Simulation summary

## (V_O + 2H) defect near the interface of amorphous HfO2 with a WS2 monolayer, 1.1 Å into the amorphous HfO2 from interface 1
r2SCAN+rVV10 results
remark: one site in one model; the defect moves or rebonds away from this site; a lower structure may be missing; not checked against measurements
binding energy (positive if bound) relative to 2 separate atoms of interstitial H 5.6 Å into the amorphous HfO2 (Fermi level at the CBM of monolayer WS2): -0.28 eV